Compound  Space group  Case  Functional  Remark  Result
zirconium nitride ZrN  Fm-3m, No. 225  Re_i  optB86b-vdW on r2SCAN geometries  not checked against measurements  solution energy (against bulk Re) 10.07 eV
Ru  P6_3/mmc, No. 194  S_i, most stable site, S next to 6 Ru, S taken from H2S with release of H2  r2SCAN meta-GGA  not checked against measurements; the small cell strains the interstitial, raising its energy  solution energy (without zero-point energy) 4.19 eV; solution energy (with zero-point energy) 4.14 eV
vanadium nitride VN  P-6m2, No. 187  Rh_i  RPBE on r2SCAN geometries  not checked against measurements  solution energy (against bulk Rh) 11.63 eV
Ni2Si  Pnma  interstitial Ar, most stable site, Ar taken from Ar gas  r2SCAN+rVV10 on rescaled r2SCAN geometries  not checked against measurements; the whole cell distorts with the interstitial, so it may depend much on the cell's size; the small cell strains the interstitial, raising its energy  solution energy (without zero-point energy) 11.17 eV; solution energy (with zero-point energy from r2SCAN) 11.20 eV
extra Mn atom in OSG (SiCOH) with a methyl group on every Si  -  charge +2, Fermi level at mid-gap, mean over cells' lowest sites  PBEsol on r2SCAN geometries  not checked against measurements; the glass is a bond-switching model  solution energy (against bulk Mn) 4.03 eV; solution energy (against a free Mn atom) -0.52 eV
an extra Ga atom in amorphous W50Si20N30  -  relaxed from the largest voids, mean over sites  r2SCAN meta-GGA  not checked against measurements; a learned potential made the glass; the glass settled further at some sites  solution energy (against bulk Ga) 0.74 eV
an extra Ag atom in amorphous SiOₓ with x = 1.5  -  charge +1, Fermi level at mid-gap, mean over cells' lowest sites  HSE06 on r2SCAN geometries  not checked against measurements; the glass is a bond-switching model  solution energy (against a free Ag atom) -0.11 eV
an extra Ta atom in fluorosilicate glass (SiOF) with 7% F  -  charge +3, Fermi level at mid-gap, mean over cells' lowest sites  DD-PBE0 on r2SCAN geometries  not checked against measurements; the glass is a bond-switching model; this method may prefer other sites  solution energy (against a free Ta atom) -1.66 eV